{"formula": "non-crystalline InGaZnO₄ formed by cooling at 3 kelvin per picosecond", "case": "Zn atom (bonded to 4 O at 1.97 to 2.05 Å), defect-free, quenched sample 3", "xc": "HSE06 on r2SCAN geometries", "remark": "such values missed their lab check; a learned potential made the glass", "quadrupole coupling C_Q of ⁶⁷Zn [MHz]": -17.8}
{"formula": "α-quartz SiO₂", "case": "Si vacancy (V_Si), charge -1, spin 1/2, about C1 symmetry, nucleus: O with 2 Si at 1.61 Å, 2.5 Å from the atom with the most spin", "xc": "DD-PBE0 on HSE06 geometries", "remark": "this charge is never the stable one", "isotropic ¹⁷O hyperfine coupling a [MHz]": -20.0, "axial ¹⁷O hyperfine coupling b (A∥ = a + 2b) [MHz]": -6.42, "quadrupole coupling eQVzz/h of ¹⁷O [MHz]": -5.68, "net spin on the atom (in its Voronoi cell) [electrons]": 0.032}